First-principles data

At the r²SCAN with semicore states level, a Zn atom (bonded to 4 O at 1.98 to 2.00 Å) in amorphous In-Zn mixed oxide with a molar In-to-Zn ratio of 1:5 (quenched sample no. 3, free of defects) (remark: such values missed their lab check; a learned potential made the glass; the sign means little, as η is near 1) shows a quadrupole coupling C_Q of ⁶⁷Zn of 7.3 MHz.

At the r²SCAN level, a Zn atom (bonded to 4 O; 3.09 Å from the defect) at interstitial H (charge -1; as H on metal; nearest metals Zn at 1.6 Å, Zn at 1.7 Å, Zn at 3.1 Å, Zn at 3.5 Å and Ga at 3.5 Å) in amorphous Ga-Zn mixed oxide with a molar Ga-to-Zn ratio of 1:5 (remark: such values missed their lab check; a learned potential made the glass; usually not the lowest form at this charge; includes a lasting rearrangement of the glass) shows a quadrupole coupling C_Q of ⁶⁷Zn of -16.9 MHz and a field-gradient asymmetry η of 0.83.

According to LAK on r²SCAN geometries, a Zn atom (bonded to 4 O; 3.62 Å from the defect) at interstitial H (charge -1; as a hydroxyl; nearest metals Ga at 2.4 Å, Zn at 2.4 Å, Zn at 2.5 Å, Zn at 2.6 Å and Zn at 2.7 Å) in amorphous Ga-Zn mixed oxide with a molar Ga-to-Zn ratio of 1:2 (remark: such values missed their lab check; a learned potential made the glass; metals trap two of the electrons, and in HSE06 such forms are almost never as stable as charge +1; the sign means little, as η is near 1) has a quadrupole coupling C_Q of ⁶⁷Zn of -12.8 MHz.

At the LAK on r²SCAN geometries level, a Zn atom (bonded to 4 O; 2.54 Å from the defect) at interstitial H (charge -1; as a hydroxyl; nearest metals Zn at 2.5 Å, Zn at 2.7 Å, In at 2.8 Å, Zn at 2.8 Å and In at 3.1 Å) in amorphous In-Zn mixed oxide with a molar In-to-Zn ratio of 1:2 (remark: such values missed their lab check; a learned potential made the glass; it may ionize in a larger cell; metals trap two of the electrons, and in HSE06 such forms are almost never as stable as charge +1; includes a lasting rearrangement of the glass) shows a quadrupole coupling C_Q of ⁶⁷Zn of 13.9 MHz.

According to HSE06 on r²SCAN geometries, a Zn atom (bonded to 4 O; 3.53 Å from the defect) (the lower in coupling of 2 such) at an O vacancy holding one H (charge -1; as H on metal; the missing O was bonded to 2 Ga and 1 Zn; nearest metals Ga at 1.7 Å, Ga at 2.0 Å, Zn at 2.2 Å, Ga at 3.6 Å and Ga at 3.6 Å) in amorphous Ga-Zn mixed oxide with a molar Ga-to-Zn ratio of 1:1 (remark: such values missed their lab check; a learned potential made the glass; metals trap two of the electrons) has a quadrupole coupling C_Q of ⁶⁷Zn of 10.0 MHz.